DFT results

gaseous Nb(NtBu)F (name: (tert-butylimido)fluoroniobium) was studied in binary-encounter-Bethe (BEB) theory on Hartree-Fock orbitals with an ωB97M-V threshold (remark: not checked against measurements; Hartree-Fock's electronic state may differ from DFT's), where its maximum total electron ionization cross section σ_max equals 18.0 Å² and its peak position of the electron-impact ionization cross section equals 78 eV.
gaseous InMe2(NEt2) (name: (diethylamido)dimethylindium) was studied in binary-encounter-Bethe (BEB) theory on Hartree-Fock orbitals with an ωB97M-V threshold (remark: not checked against measurements), where its maximum total electron ionization cross section σ_max equals 23.4 Å² and its peak position of the electron-impact ionization cross section equals 75 eV.